- threefold-coordinated Si with back bonds to one Ge, one O and one Si near the interface of HfO$_2$/SiO$_2$ on Si-strained Si$_{0.5}$Ge$_{0.5}$(001), 0.4 Å into the Si0.5Ge0.5 from interface 4, the lower (001) face of Si0.5Ge0.5 against SiO2, total charge 0, reaction: among the atoms of Si• + HF, a step that breaks Hf-F and forms Si-F: LC-ωPBE (remark: one path at one site in one model; a more direct path may be much lower; not checked against measurements) TS energy referenced to the separated reactants, neutral dangling bond and gas-phase HF -0.11 eV